Formula, Space group, System, Method, Remark, Result
Li₉PN₂, "R-3m, #166", -, LDA, -, hole mass (harmonic mean over directions) 1.095 m_e
YInGa4Al2N8, Cm, -, BLYP, doubtful, hole mass (harmonic mean over directions) 1.931 m_e
InGa₅As₂P₄, "P1, #1", -, PBE+D3, -, hole mass (harmonic mean over directions) 0.212 m_e
ordered SnSe₀.₅S₁.₅, "P-3m1, #164", "ultrathin sheet, 2 layers", LDA, -, hole mass (harmonic mean over directions) 0.457 m_e
LaScAs₂O₈, "I-4m2, #119", -, PBEsol, doubtful, hole mass (harmonic mean over directions) 1.605 m_e
MgHg2Te3, I-4m2, -, r2SCAN+rVV10, -, hole mass (harmonic mean over directions) 0.124 m_e
Li4C2S5O, P1, -, PBEsol, -, hole mass (harmonic mean over directions) 1.775 m_e
InAlO3, R32, -, RPBE, doubtful, hole mass (harmonic mean over directions) 1.845 m_e
ordered SnS₁.₄Se₀.₆, "Cm, #8", "ultrathin sheet, 2 layers", optB88-vdW, -, hole mass (harmonic mean over directions) 0.416 m_e
LaScO₃, "P2₁/m, #11", -, PBE, doubtful, hole mass (harmonic mean over directions) 2.142 m_e
Al₄PSbAs₂, "Cm, #8", -, PBE, -, hole mass (harmonic mean over directions) 0.238 m_e; shear modulus (Hill average) 37.81 GPa; Young's modulus (Hill average) 94.91 GPa; highest zone-centre vibration of the computed cell 399.9 cm⁻¹; energy of mixing from Al4PAs3 and Al4PSb3 in the Cm structure 20.80 meV/atom; Poisson's ratio (Hill average) 0.255
WMoSe2Te2, Cm, -, rev-vdW-DF2, -, hole mass (harmonic mean over directions) 1.492 m_e
ordered SiSe₀.₅S₁.₅, "C2, #5", -, PBE+D3, -, hole mass (harmonic mean over directions) 1.111 m_e
TaNb₃N₄O₄, "Cm, #8", -, vdW-DF-cx, doubtful, hole mass (harmonic mean over directions) 1.242 m_e
Cs₂PtCl₃Br₃, "R3m, #160", -, r2SCAN+D3(BJ), doubtful, hole mass (harmonic mean over directions) 1.878 m_e
SnPtS₄, "P2/m, #10", "ultrathin sheet, 2 layers", PBE+D3(BJ), -, hole mass (harmonic mean over directions) 0.849 m_e